{"compound": "N_O in a-InGaZnO₄ (cooling rate 3 K/ps)", "system": "site-averaged", "method": "DD-PBE0", "remark": "a learned potential made the glass; not checked against measurements, and a related check on crystals missed", "O vacancy filling energy relative to ½N₂ (q = 0 empty, q = -1 filled, EF at the CBM, negative if exothermic) [eV]": -0.33, "O vacancy filling energy relative to ½N₂ (q = +2 empty, q = -1 filled, EF at the CBM, negative if exothermic) [eV]": -1.42}